Within DFT (r2SCAN), tetragonal TaW7 (P4/mmm) is found to have a R(450 nm) of 52 %, a R(550 nm) of 54 %, a R(633 nm) of 58 % and a R(650 nm) of 58 %.
YPd14Bi (P4/mmm) was studied in DFT (r2SCAN), where its R(450 nm) equals 54 %, its R(550 nm) equals 59 %, its R(633 nm) equals 62 % and its R(650 nm) equals 63 %.
tetragonal La2AgAl7 (P4mm) was studied in DFT (r2SCAN), where its R(450 nm) equals 60 %, its R(550 nm) equals 60 %, its R(633 nm) equals 62 % and its R(650 nm) equals 62 %.
MgIr7 (Fm-3m) was studied in DFT (r2SCAN), where its R(450 nm) equals 74 %, its R(550 nm) equals 75 %, its R(633 nm) equals 75 % and its R(650 nm) equals 75 %.
orthorhombic CaLa3Cu2 (Pmc2_1) was studied in DFT (r2SCAN), where its R(450 nm) equals 51 %, its R(550 nm) equals 63 %, its R(633 nm) equals 64 % and its R(650 nm) equals 64 %.
Within DFT (r2SCAN), YScIr2 (Fm-3m) is found to have a R(450 nm) of 28 %, a R(550 nm) of 54 %, a R(633 nm) of 66 % and a R(650 nm) of 68 %.
rhombohedral Sc3In2 (R-3m) was studied in DFT (r2SCAN), where its R(450 nm) equals 50 %, its R(550 nm) equals 49 %, its R(633 nm) equals 46 % and its R(650 nm) equals 46 %.
Within DFT (r2SCAN), monoclinic SrNi3Cu9 (C2/m) is found to have a R(450 nm) of 56 %, a R(550 nm) of 58 %, a R(633 nm) of 61 % and a R(650 nm) of 61 %.
cubic TlAg3MnSe4 (P-43m) was studied in r2SCAN+rVV10, where its R(450 nm) equals 27 %, its R(550 nm) equals 14 %, its R(633 nm) equals 22 % and its R(650 nm) equals 24 %.
Within DFT (r2SCAN), cubic CePt4In (F-43m) is found to have a R(450 nm) of 57 %, a R(550 nm) of 55 %, a R(633 nm) of 54 % and a R(650 nm) of 52 %.
SrRu2Sb2 (I4/mmm) was studied in DFT (r2SCAN), where its R(450 nm) equals 34 %, its R(550 nm) equals 49 %, its R(633 nm) equals 46 % and its R(650 nm) equals 47 %.
Within DFT (r2SCAN), tetragonal MgZrPt6 (P4/mmm) is found to have a R(450 nm) of 67 %, a R(550 nm) of 56 %, a R(633 nm) of 56 % and a R(650 nm) of 56 %.